Simulation summary

When a neutral Fe interstitial in Fr2NaFeCl6 in Fm-3m (30-atom cell) is calculated with r²SCAN+rVV10, the total magnetization of the cell is 17 Bohr magnetons and the highest spin magnetic moment among all atomic sites is 3.899 Bohr magnetons. We ran GGA-PBEsol on bismuth replacing sulfur (site 4 of 5) in MgS5Te3Zn7 in Cm (site fraction 1/10) (remark: doubtful) and found that its total magnetization of the cell is 0.053 Bohr magnetons and its highest spin magnetic moment among all atomic sites is 0.010 Bohr magnetons.